B1 Ga1 P2 (P3m1, trigonal), under uniaxial strain of +1% in the [1$\bar{1}$00] direction by PBEsol -> wavenumber of the lowest-lying optical phonon at the Brillouin zone centre (negative if imaginary) 113.8 cm-1, mean κ$_{lat}$ (T = 300 K) 52.00 W/(m K), κ$_{lat}$ ⊥ c at 300 K 54.70 W/(m K), c-axis κ$_{lat}$ at 300 K 46.60 W/(m K), Tr(κ$_{L}$)/3 at 300 K with zero isotopic mass variance 55.42 W/(m K)
FeAsSe (P21/c) by PBEsol -> wavenumber of the lowest-lying optical phonon at the Brillouin zone centre (negative if imaginary) 117.8 cm-1
Al2 As2 In1 Sb1 (P3m1, trigonal) by PBEsol+D3(BJ) -> wavenumber of the lowest-lying optical phonon at the Brillouin zone centre (negative if imaginary) 38.42 cm-1
Al1 Ga1 Pb1 S4 (P4/nbm, tetragonal) by PET-OMAD-S (machine-learned potential) -> wavenumber of the lowest-lying optical phonon at the Brillouin zone centre (negative if imaginary) 21.65 cm-1
Cd5OSe4 (I-4m2) by SevenNet-l3i5 (machine-learned potential) -> wavenumber of the lowest-lying optical phonon at the Brillouin zone centre (negative if imaginary) 32.82 cm-1
Ga2 Ge1 Sn1 Sr3 (Imm2, orthorhombic) by r2SCAN -> wavenumber of the lowest-lying optical phonon at the Brillouin zone centre (negative if imaginary) 54.32 cm-1
ordered GaP$_{0.8}$Sb$_{0.2}$ (R3m, rhombohedral), under 4.5 GPa by PET-MAD-S 1.6 (machine-learned potential) -> wavenumber of the lowest-lying optical phonon at the Brillouin zone centre (negative if imaginary) 41.63 cm-1
NaAgCdGeSe4 (I-4), -0.5% uniaxial strain along [100] by PET-MAD-S 1.6 (machine-learned potential) -> wavenumber of the lowest-lying optical phonon at the Brillouin zone centre (negative if imaginary) 29.23 cm-1
Mg3AsCl3 (Pm-3m) by N12 -> wavenumber of the lowest-lying optical phonon at the Brillouin zone centre (negative if imaginary) 44.41 cm-1, mean clamped-ion dielectric constant 4.586, isotropically averaged refractive index n(λ → ∞) 2.142, optical birefringence (extraordinary minus ordinary) 0.000
Cu1 Ga1 Sr1 Zn2 (Imm2, orthorhombic) by PET-MAD-S 1.6 (machine-learned potential) -> wavenumber of the lowest-lying optical phonon at the Brillouin zone centre (negative if imaginary) 77.03 cm-1
chalcopyrite CuInSe2 (I-42d) by r2SCAN -> wavenumber of the lowest-lying optical phonon at the Brillouin zone centre (negative if imaginary) 57.93 cm-1, mean κ$_{lat}$ (T = 300 K) 7.769 W/(m K), κ$_{lat}$ ⊥ c at 300 K 7.744 W/(m K), c-axis κ$_{lat}$ at 300 K 7.821 W/(m K), Tr(κ$_{L}$)/3 at 300 K with zero isotopic mass variance 7.812 W/(m K) [expt.: thermal conductivity 3.7 W/(m K) (chalcopyrite, 300 K), thermal conductivity 0.086 W/(cm K) (273 K), thermal conductivity 3.7 W/(m K) (298 K)]
ordered HgSe$_{0.25}$Te$_{0.75}$ (P3m1, trigonal) by PBEsol -> wavenumber of the lowest-lying optical phonon at the Brillouin zone centre (negative if imaginary) 17.40 cm-1